r²SCAN predicts that an O vacancy with added NH near the interface of amorphous SiO2 on amorphous InGaZnO4 (3.3 Å into the amorphous InGaZnO4 from interface 1) (remark: one site in one model; includes a wider rearrangement of the stack; a lower structure may be missing; the passivant doesn't stay bonded at the defect; an unsure charge correction; its depth differs with its charge; not checked against measurements) has a NH binding energy referenced to the free radical (E_F at the valence band edge E_V of amorphous InGaZnO₄, positive if favorable) of 3.81 eV. r²SCAN predicts that a regular Si-Si bond with added NH near the interface of SiO2 on Si0.75Ge0.25(001) strained to Si (1.6 Å from interface 1 on the Si₀.₇₅Ge₀.₂₅ side) (remark: one site in one model; a lower structure may be missing; not checked against measurements) has a dissociation energy into the defect plus a free NH radical (positive if bound), charge 0 conserved of 4.80 eV, an E_b (positive = bound) vs. free NH radical, E_F = E_VBM of Si₀.₇₅Ge₀.₂₅ of 4.80 eV, an energy to remove the bound NH as a free radical, with E_F at mid-gap of Si₀.₇₅Ge₀.₂₅ of 4.80 eV and a NH dissociation energy to the free NH radical, Fermi level at the conduction-band edge of Si₀.₇₅Ge₀.₂₅ of 4.80 eV.